{"formula": "SrBe₂N₂", "sg": "I4/mcm, no. 140", "xc": "a search for surface states (r²SCAN)", "remark": "may differ on a face or cut of like energy", "calculated reach of empty surface states into the gap [eV]": 1.83, "calculated reach of filled surface states into the gap [eV]": 0.00, "calculated part of the gap that surface states fill [eV]": 1.83}
{"formula": "Bi8HgCd7Se20", "sg": "P3m1", "case": "no spin", "xc": "r²SCAN+rVV10", "volume [Å³/atom]": 26}
{"formula": "zinc-blende InP", "case": "Cr incorporated on the In sublattice", "xc": "the study of a defect (r²SCAN, against HSE06's band edges)", "defect's formation energy in mid-gap, under the growth that favours it [eV]": 1.52}
{"formula": "Hf2Be2In", "sg": "P4/mbm", "case": "(100) surface", "xc": "r2SCAN", "surface energy [J/m2]": 2.3}
{"formula": "Zr₃C₂H", "sg": "P3̄m1, no. 164", "xc": "r2SCAN", "volume [Å³/atom]": 13}
{"formula": "Y2Ni12As7", "sg": "P-6", "xc": "r2SCAN", "volume [Å³/atom]": 14}
{"formula": "BiSbTe₃ (0001) surface", "sg": "R3m, no. 160", "xc": "r²SCAN+rVV10", "semilocal electron affinity [eV]": 4.19, "semilocal ionisation energy [eV]": 4.48}
{"formula": "Rh₁₆HfW₇O₄₈", "sg": "Fmmm, no. 69", "xc": "r2SCAN", "formation energy [eV/atom]": -1.6}
{"formula": "3R-LaCuO₂", "xc": "r2SCAN", "depth of the self-trapped electron's level [eV]": 2.02, "electron self-trapping energy [eV]": 0.28, "depth of the level of an electron self-trapped on Cu [eV]": 2.02}
{"formula": "GdCo₁₂B₆", "sg": "R3̄m, no. 166", "xc": "r2SCAN", "largest atomic moment [μB]": 7.14, "magnetisation [T]": 0.16, "size of the spin polarisation at Fermi level [%]": 30, "lead of parallel spins over the best other order [meV per magnetic atom]": -10, "experiment": "ordered moment = 6.9 μB (for Gd, 4 K, neutron diffraction), saturation moment per atom = 0.0716 μB (4 K, at 2 T)"}
{"formula": "BaCu10P4", "sg": "C2/m", "case": "interstitial N", "xc": "r2SCAN", "binding energy of one added N atom [eV]": -1.18, "volume that one added N atom takes up [Å³]": 11.7, "change of the cell's net moment with one N atom added [μB]": 0.00}
{"formula": "Hf3C2N", "sg": "P-3m1", "case": "interstitial Zn", "xc": "r2SCAN", "binding energy of one added Zn atom [eV]": -7.25, "voltage for one added Zn atom [V]": -3.62, "volume that one added Zn atom takes up [Å³]": 16.8, "change of the cell's net moment with one Zn atom added [μB]": 0.00}
{"formula": "ScRuB₂ (100) surface", "sg": "Pnma, no. 62", "xc": "r2SCAN", "work function [eV]": 3.1}
{"formula": "HfPtZn", "sg": "Cmcm", "xc": "r2SCAN", "formation energy [eV/atom]": -0.9}
{"formula": "AcH₃", "sg": "Fm3̄m, no. 225", "xc": "r²SCAN, over all directions", "electron effective mass [m_e]": 0.53}
{"formula": "HgCd4S5", "sg": "R3m", "case": "interstitial P", "xc": "r²SCAN+rVV10", "binding energy of one added P atom [eV]": -2.18, "volume that one added P atom takes up [Å³]": 19.1, "change of the cell's net moment with one P atom added [μB]": 1}